Computed values

Formula & Space group & System & Theory & Remark & Isotropic hyperfine interaction with the ²⁹Si nucleus [MHz] & Anisotropic ²⁹Si hyperfine constant b (A∥ = a + 2b) [MHz] \\
\hline
diamond cubic Si & - & H–Au defect pair (Hᵢ–Au_{Si}), charge -1, spin 1/2, about C1 symmetry, nucleus: Si with 3 Si at 2.31 to 2.36 Å, 1 Au at 2.43 Å and 1 H at 2.55 Å, 3.91 Å from the atom with the most spin & r2SCAN on HSE06 geometries & the isotropic part lacks core polarization & -74.6 & -19.0 \\
4H-SiC & - & substitutional Cu on the Si site, 4H polytype, charge -1, spin 1, on the hexagonal site of Si, about C3v symmetry, nucleus: Si with 4 C at 1.84 to 1.90 Å, 3.14 Å from the atom with the most spin, mean of 3 alike & r2SCAN on HSE06 geometries & not fully relaxed; the isotropic part lacks core polarization & 9.04 & 0.25 \\
α-quartz SiO₂ & P3₂21 & H–F defect pair (Hᵢ–Fᵢ), charge -1, spin 1/2, about C1 symmetry, nucleus: Si with 4 O at 1.66 to 1.72 Å and 1 F at 1.70 Å, 2.18 Å from the atom with the most spin & DD-PBE0 on HSE06 geometries & this charge is never the stable one; the isotropic part lacks core polarization & 18.6 & -0.95 \\
β-Si₃N₄ & - & Si self-interstitial, charge -3, spin 1/2, about C3h symmetry, nucleus: Si with 3 Si at 2.34 Å, part of the defect and with the most spin & DD-PBE0 on HSE06 geometries & the isotropic part lacks core polarization & -41.8 & -71.1 \\